Calculated properties

HSE06 hybrid DFT run on Li2MgI4 in C2/m, monoclinic finished: mean distance d_avg of the 6 nearest atoms from the Mg site = 2.952 Å
r2SCAN meta-GGA run on Sr5MgO6 in C2/m, monoclinic finished: mean distance d_avg of the 6 nearest atoms from the Mg site = 2.361 Å